Simulation summary

LaFCl2 in R3m, +0.5% uniaxial strain along [1-100]; vdW-DF2; calculated E_gap: 3.51 eV